HSE predicts that S on N's site next to Si on Ga's site in wurtzite GaN (P63mc) has an association energy for Fermi level at the valence band maximum (positive = bound) of -0.76 eV, an association energy for Fermi level in the middle of the gap (positive = bound) of -0.76 eV, an association energy for Fermi level at the conduction band minimum (positive = bound) of -0.76 eV and an association energy for neutral pair from neutral constituents (positive = bound) of -0.76 eV.

r²SCAN predicts that hafnium substituting for aluminum paired with calcium substituting for aluminum in wurtzite aluminum nitride (P63mc, No. 186) has an association energy for Ca_Al^{+} + Hf_Al^{+} -> (Ca_Al–Hf_Al)^{2+} (positive = bound) of -0.12 eV, an association energy for Ca_Al^{0} + Hf_Al^{+} -> (Ca_Al–Hf_Al)^{+} (positive = bound) of 0.22 eV, an association energy for Ca_Al^{-} + Hf_Al^{+} -> (Ca_Al–Hf_Al)^{0} (positive = bound) of 0.61 eV and an association energy for Ca_Al^{-} + Hf_Al^{0} -> (Ca_Al–Hf_Al)^{-} (positive = bound) of 0.21 eV.

HSE gives S on O's site next to interstitial Li in α-quartz SiO2 (P3221) (remark: the host may rearrange around S_O–Li_i(-1); the host may rearrange around Li_i(-1)) an association energy for S_O^{0} + Li_i^{-} -> (S_O–Li_i)^{-} (positive = bound) of 0.73 eV.

HSE predicts that a hydrogen interstitial paired with a hydrogen interstitial in InGaZnO4 (IGZO) (P2/m, No. 10) (an ordered alloy) has an association energy for Fermi level at the valence band maximum (positive = bound) of -0.26 eV, an association energy for Fermi level in the middle of the gap (positive = bound) of -0.26 eV, an association energy for Fermi level at the conduction band minimum (positive = bound) of -0.26 eV and an association energy for neutral pair from neutral constituents (positive = bound) of -0.26 eV.

PBE0 gives titanium substituting for hafnium paired with scandium substituting for hafnium in HfO2 (hafnium oxide) (Pca21, No. 29) an association energy for Sc_Hf^{0} + Ti_Hf^{0} -> (Sc_Hf–Ti_Hf)^{0} (positive = bound) of 0.11 eV, an association energy for Sc_Hf^{-} + Ti_Hf^{0} -> (Sc_Hf–Ti_Hf)^{-} (positive = bound) of 0.10 eV, an association energy for Sc_Hf^{-} + Ti_Hf^{-} -> (Sc_Hf–Ti_Hf)^{2-} (positive = bound) of -0.13 eV and an association energy for Sc_Hf^{-} + Ti_Hf^{2-} -> (Sc_Hf–Ti_Hf)^{3-} (positive = bound) of -0.34 eV.

HSE predicts that a tungsten vacancy paired with oxygen substituting for sulfur in 2H-tungsten disulfide (P63/mmc, No. 194) (remark: O_S–v_W(-3) may not be converged; v_W(-3) may not be converged) has an association energy for Fermi level at the conduction band minimum (positive = bound) of 0.54 eV.

r²SCAN gives a silicon vacancy paired with vanadium substituting for silicon in 4H-silicon carbide (remark: V_Si–v_Si(-4) may not be converged; V_Si–v_Si can rearrange into a lower defect; v_Si can rearrange into a lower defect) an association energy for V_Si^{-} + Vac_Si^{3-} -> (V_Si–Vac_Si)^{4-} (positive = bound) of -0.05 eV.

PBE0 gives an aluminum vacancy paired with hafnium substituting for aluminum in θ-alumina (C2/m, No. 12) an association energy for Hf_Al^{+} + Vac_Al^{0} -> (Hf_Al–Vac_Al)^{+} (positive = bound) of 0.38 eV, an association energy for Hf_Al^{+} + Vac_Al^{-} -> (Hf_Al–Vac_Al)^{0} (positive = bound) of 0.63 eV and an association energy for Hf_Al^{+} + Vac_Al^{2-} -> (Hf_Al–Vac_Al)^{-} (positive = bound) of 1.19 eV.